TiO2 in P42/mnm, on the lattice of SnO2 | GGA-PBEsol (remark: doubtful) | bulk modulus: 97 GPa; vs experimental value: unstrained TiO2 (rutile, P42/mnm): bulk modulus = 206 GPa